Simulation summary

compound; case; method; remark; transition level above valence band (0/-1) [eV]; transition level below conduction band (0/-1) [eV]
monoclinic HfO2; point defect Co_{Hf}, μ_tot(q = 0) = 5 μB, μ_tot(q = -1) = 4 μB; HSE06; the same atoms are lower as another defect; 0.82; 4.90